According to PBEsol, MnReIr8 (space group #83) has a K_0 of 346 GPa.

According to PET-MAD-S 1.6 (machine-learned potential), La3Y3P2S4 (space group #8) has a K_0 of 76 GPa.

At the PET-OMat-S (machine-learned potential) level, Zr2ZnN (space group #166) shows a K_0 of 117 GPa.

According to SevenNet-l3i5 (machine-learned potential), NaMgCuF6 (space group #149) has a K_0 of 40 GPa.